Simulation summary

Task: estimate the r²SCAN+rVV10 result for BiInTe2 (space group R3m).
Answer: rigidity modulus 14.2 GPa, modulus of elasticity 36.2 GPa, transverse contraction ratio 0.28, ρ_calc 7.03 g/cm3, hydrostatic bulk modulus 27.0 GPa and universal anisotropy 0.39

Q: What does HSE06 hybrid DFT give for Pd6SnTe (space group P4/mmm)?
A: The calculated bandgap is 0.00 eV.

Task: estimate the r²SCAN+rVV10 result for C12H8CdN2O5 (space group P-1).
Answer: formation energy -0.41 eV atom⁻¹

Task: estimate the r2SCAN meta-GGA result for Sr2PdAlO6 (space group I4/m).
Answer: unsigned quadrupole coupling constant (QCC) of Al 1.28 MHz and max. NQR freq. (Al) 0.383 MHz

Task: estimate the r2SCAN meta-GGA result for Sr2Zn3Sn (space group Fmmm).
Answer: rigidity modulus 24.3 GPa, modulus of elasticity 60.5 GPa, transverse contraction ratio 0.24, ρ_calc 5.14 g/cm3, hydrostatic bulk modulus 35.5 GPa and universal anisotropy 1.6

Q: What does r2SCAN meta-GGA give for Na3Tl5 (space group I4/mmm)?
A: The electron occupation of the 6s subshell per thallium atom is 1.6, the thallium 6s band centre (filled states only, Fermi level at zero) is -6.10 eV, the electron occupation of the 6p subshell per thallium atom is 1.9 and the thallium 6p band centre (filled states only, Fermi level at zero) is -2.23 eV.

Task: estimate the r2SCAN meta-GGA result for SrNb4O6 (space group P4/mmm).
Answer: compression modulus 207 GPa

Q: What does r²SCAN+U give for SrCaFeNbO6 (space group F-43m)?
A: The V_zz at the Sr nucleus is 0.00 ×10²¹ V/m², the V_zz at the Ca nucleus is 0.00 ×10²¹ V/m², the V_zz at the Fe nucleus is 0.00 ×10²¹ V/m², the V_zz at the Nb nucleus is -0.114 ×10²¹ V/m², the η of the EFG at Nb is 0.00 and the unsigned quadrupole coupling constant (QCC) of Nb is 0.881 MHz.

Task: estimate the r2SCAN meta-GGA result for Fe7Co4Ga (space group P-1).
Answer: formation energy -0.14 eV atom⁻¹

Task: estimate the r2SCAN meta-GGA result for VPdCu (space group P4/nmm).
Answer: V_zz at the V nucleus 2.13 ×10²¹ V/m², η of the EFG at V 0.00, unsigned quadrupole coupling constant (QCC) of V 2.68 MHz, max. NQR freq. (V) 0.574 MHz, V_zz at the Pd nucleus -7.47 ×10²¹ V/m² and η of the EFG at Pd 0.00

Q: What does r2SCAN meta-GGA give for YbPtZn (space group Pnma)?
A: The single-crystal elastic constant C11 is 140 GPa, the single-crystal elastic constant C12 is 77.2 GPa, the single-crystal elastic constant C13 is 64.9 GPa, the single-crystal elastic constant C22 is 135 GPa, the single-crystal elastic constant C23 is 105 GPa and the single-crystal elastic constant C33 is 144 GPa.

Q: What does r2SCAN meta-GGA give for ReP3 (space group Pnma)?
A: The hydrostatic pressure coefficient of the energy gap is 1.8 meV/GPa, the calculated bandgap volume deformation potential α_V is -0.32 eV, the calculated derivative of the smallest direct gap with respect to ln V is -0.32 eV and the hydrostatic bulk modulus is 178 GPa.